DFT results

Task: estimate the anisotropic Eliashberg theory in r2SCAN result for Sn1 Te2 Zr5 in No. 140.
Answer: Tc within anisotropic Migdal-Eliashberg theory at the r2SCAN level 8.6 K

Q: What does r2SCAN give for Au1 Br1 in No. 129?
A: The net magnetization is 0.00 Bohr magnetons per atom.

Task: estimate the PBEsol result for Al1 Os2 Ti1 in No. 225.
Answer: net magnetization 0.00 Bohr magnetons per atom

Q: What does HSEsol give for Mg2 S3 Zn1 in No. 36?
A: The net magnetization is 0.00 Bohr magnetons per atom.

Task: estimate the HSEsol result for Al1 Be2 Li1 S4 in No. 7.
Answer: average volume per atom 16.4 A^3/atom

Task: estimate the r2SCAN result for Ga1 In3 O6 in No. 146 (temperature: 300, carriers: electrons, doping: 19).
Answer: longitudinal modulus M passed to AMSET 285 GPa

Task: estimate the r2SCAN result for Be5 C1 O5(100) in No. 8.
Answer: E_surf 0.42 J/m^2

Task: estimate the r2SCAN result for As4 Cd2 Si1(110) in No. 82 (remark: perhaps lowered by a distortion).
Answer: E_surf 0.21 J/m^2

Q: What does G0W0 from r2SCAN give for CaCu4P2 in P42/mnm?
A: The hot-electron lifetime at 2 eV (G0W0) is 10.6 fs, the electron λ_inel (2 eV, G₀W₀) is 6.9 nm, the electron λ_inel (5 eV, G₀W₀) is 1.5 nm, the τ_h at 2 eV (G₀W₀) is 8.5 fs and the hole λ_inel (2 eV, G₀W₀) is 2.5 nm.

Q: What does r2SCAN+rVV10 give for Ga2 Li1 Sb1 Te2(001) in No. 119?
A: The valence band maximum below the vacuum level is 3.82 eV.

Q: What does HSE06 give for Al1 Ge1 O3 in No. 12?
A: The net magnetization is 0.00 Bohr magnetons per atom.

Q: What does HSE06 give for MgPt3O6 in Cmmm?
A: The net magnetization is 0.00 Bohr magnetons per atom.